Simulation summary

rev-vdW-DF2 run on ZnFeSe2 in P-4m2, +2% uniaxial strain along [001], other dimensions held finished: net moment = 0.00 μB per atom
DFT (PBE) run on FeNi9Pt2 in No. 123, -1% [001] uniaxial strain finished: net moment = 0.79 μB per atom
PBE+U run on Fe2Ge2Na2O7 in No. 40 finished: net moment = 0.00 μB per atom
DFT-LDA run on CoCu4O5 in P3m1 finished: net moment = 0.27 μB per atom
DFT (PBEsol) run on AlC6Ta8Ti in No. 187, (0001) biaxial strain, ε = +1.2% finished: net moment = 0.02 μB per atom
DFT (r2SCAN) run on AsMn3Na2O8 in No. 166 finished: net moment = 0.00 μB per atom
RPBE run on Ba2MnMoO6 in Fm-3m finished: net moment = 0.37 μB per atom
r²SCAN+rVV10 run on Mn2P2Sr in No. 164 (remark: doubtful: it relaxed to a cell whose proportions differ from the given one's by over 8%) finished: net moment = 1.95 μB per atom
optB88-vdW run on Br2Co, 2D slab, uniaxial strain of +0.8% parallel to the shortest primitive vector finished: net moment = 0.98 μB per atom
DFT (PBE) run on As3Mn2Rh2Sb in No. 6 finished: net moment = 0.00 μB per atom
DFT (PBEsol) run on AlGaNi6 in No. 123, (001) biaxial strain, ε = -1% finished: net moment = 0.17 μB per atom
DFT (PBE) run on NbWV2O8 in Cmm2, -1.2% biaxial strain in the (100) plane finished: net moment = 0.22 μB per atom
LDA (VWN) run on O3-CrKS2, at the lattice parameters of KTiS2 finished: net moment = 0.75 μB per atom
DFT (PBEsol) run on awaruite (FeNi3), +0.5% [001] uniaxial strain finished: net moment = 1.19 μB per atom [measured: unstrained FeNi3 (Cu3Au type, Pm-3m): saturation moment per atom 1.2 μB (ordered, approximate)]
DFT (PBE) run on NbCrN2 in P3m1 finished: net moment = 0.36 μB per atom
DFT (r2SCAN) run on FeGe2Pt in No. 4 finished: net moment = 0.00 μB per atom
DFT (PBEsol) run on Fe5Ni4Pt in No. 123 finished: net moment = 1.61 μB per atom
PBE+U run on Ba2FeO6Ta in No. 123, at a pressure of 12 GPa finished: net moment = 0.49 μB per atom
DFT (PBE) run on Co9Pb2Sr in No. 127 finished: net moment = 1.05 μB per atom
DFT (PBEsol) run on HfSe6VZr in No. 156 finished: net moment = 0.21 μB per atom
DFT (PBE) run on CoPt2Ni in Cmmm (remark: not the ground state) finished: net moment = 0.00 μB per atom
PBE+U run on CuEuP2 in No. 62 finished: net moment = 0.00 μB per atom
DFT (PBE) run on L12 Ni3Pt finished: net moment = 0.63 μB per atom [measured: saturation moment per atom 0.38 μB (Cu3Au type (L1_2), ordered, annealed, ordered; extrapolated to 0 K)]
rev-vdW-DF2 run on S2Se2SnV in No. 156 finished: net moment = 0.17 μB per atom
DFT (PBE) run on FeNbSi in No. 62 finished: net moment = 0.00 μB per atom
DFT (PBEsol) run on CrNbSe4, 2D slab finished: net moment = 0.39 μB per atom
PW91 run on MnNbZr in No. 74, +0.8% [001] uniaxial strain finished: net moment = 0.09 μB per atom
DFT (r2SCAN) run on AlBi2O6Ru in No. 123, at a pressure of 8 GPa finished: net moment = 0.12 μB per atom
DFT (r2SCAN) run on CdMnZnTe3 in Imm2 finished: net moment = 0.83 μB per atom
DFT (r2SCAN) run on S2SeTeV2 in No. 156 finished: net moment = 0.32 μB per atom
DFT (r2SCAN) run on GdFe2Ge2 in I4/mmm finished: net moment = 2.40 μB per atom
PBE+D3(BJ) run on Se2Te2VW in No. 156, at the lattice parameters of NbWSe2Te2 finished: net moment = 0.14 μB per atom